First-principles data

Calculations on Cs2AuBi (Cmcm) (+1.5% biaxial strain in the (001) plane) with DD-RSH-CAM yield a theoretical band gap of 1.4 eV.

Calculations on MgCd3S4 (R-3m) with SevenNet-l3i5 (machine-learned potential) yield a heat of formation of -0.7 eV atom⁻¹.

With DFT (r2SCAN), we obtain for Lu2SbBi (R-3m) a D_calc of 9.780 g/cc, an average nearest-neighbour interatomic distance of 3.057 Å, a cell length a of 4.338 Å, a cell parameter along the c axis of 21.27 Å and an average of the 6 shortest interatomic distances from the Lu site of 3.069 Å.

Calculations on Hf8NiGe3 (P422) (+3% shear strain between [100] and [001]) with MACE-MPA-0 (machine-learned potential) yield an energy difference ΔE with respect to the unstrained lattice of 4.189 meV atom⁻¹ and a τ_shear of 2.335 GPa.

With DFT-PBEsol, we obtain for In2Sn7 (P-31m) (-0.5% biaxial strain in the (0001) plane) (remark: doubtful) an energy difference ΔE with respect to the unstrained lattice of 0.412 meV atom⁻¹.

Calculations on CaZrIrAl (F-43m) with DFT-PBEsol yield a bulk modulus B_0 of 128 GPa.

Calculations on C15 YbPt2 with hybrid DFT (HSE06) (remark: 4f levels left out) yield a theoretical band gap of 0.0 eV.

Calculations on La2Ni3ZnSb4 (P-4m2) (+1% uniaxial strain along [110]) with DFT-PBEsol (remark: doubtful: the average over energy may be far from the value at the Fermi level itself, and can even change the other way) yield a DOS near E_F (about ±0.2 eV) of 0.397 states/eV per atom.